Calculated properties

When Co<sub>2</sub>Ni<sub>2</sub>Cu (space group #160) ((0001) plane strained biaxially by -0.75%) is calculated with LDA (remark: doubtful), the out-of-plane strain normal to (0001) is 0.444 %.

When Li<sub>2</sub>AgHF<sub>2</sub> (space group #164) ((0001) plane strained biaxially by -3%) is calculated with PBEsol, the out-of-plane strain normal to (0001) is 1.456 %.